Computed values

[PET-OMat-S (machine-learned potential)] W2CoPtNi2 [P4mm, #99]: Hill shear modulus = 90.08 GPa, aggregate Young's modulus Y (VRH) = 239.5 GPa, elastic constant C11 = 402.2 GPa, elastic constant C12 = 136.3 GPa, elastic constant C13 = 182.6 GPa, elastic constant C33 = 305.4 GPa
[SevenNet-0 (machine-learned potential)] La2Ir4GaSi3 [P-4m2, #115]: lowest Γ-point phonon frequency excluding acoustic modes (imaginary reported as negative) = 47.97 cm⁻¹
[DFT-HSE06] HgCd3Zn4Te8 [R3m], +1.2% shear strain between [0001] and [1-100]: ⟨dNN⟩ = 2.706 angstrom, minimum first-shell distance around Zn = 2.656 angstrom, distance from zinc to the furthest atom in its first coordination sphere = 2.719 angstrom
[DFT-r2SCAN] PtPd2Zn6 [C2/m, #12], -0.75% biaxial strain in the (001) plane: cell parameter a = 8.867 angstrom, lattice constant b = 3.842 angstrom, c = 8.028 angstrom, crystallographic density Dx = 10.57 g/cm^3, ⟨dNN⟩ = 2.580 angstrom, minimum first-shell distance around Pd = 2.565 angstrom
[DFT-PBEsol] B2 MnPd (remark: not the ground state): electronic DOS in a window of about ±0.2 eV centered on the Fermi energy = 0.584 states/eV per atom, spin polarization around the Fermi energy = -54.98 %, highest spin magnetic moment among all atomic sites = 3.949 μ_B [expt.: MnPd (P4/mmm): ordered moment = 4.4 μB (for Mn, neutron diffraction)]
[DFT-PBEsol] Sc4BiSe3 [P2/c, #13]: V/N = 21 Å³/atom
[DFT-PBEsol] YRu [Pm-3m, #221], -1.5% uniaxial strain along [111]: electronic DOS in a window of about ±0.2 eV centered on the Fermi energy = 0.884 states/eV per atom, mean magnitude of the group velocity on the Fermi surface = 5.431 10⁵ m/s, elastic strain energy = 1.247 meV atom⁻¹, longitudinal stress in uniaxial tension (+) or compression (−) = -1.525 GPa
[HSEsol] Ag2HgGeSe3Te [Cm, #8]: theoretical energy band gap = 0.3 eV
[r²SCAN+SOC] Ag5Cu3 [P2/m] (remark: doubtful: it includes the strain energy of another functional's geometry): ΔHf = 0.1 eV/atom
[HSE12s] Fe2Co7Ni3 [Cm]: theoretical energy band gap = 0.0 eV
[DFT (LDA)] C5H10N10O2 [P-1], at 1 GPa (remark: doubtful): directionally averaged hole effective mass (harmonic mean) = 5.265 mₑ
[vdW-DF-cx] In3GaAl2As6 [Cm, #8]: ΔHf = -0.3 eV/atom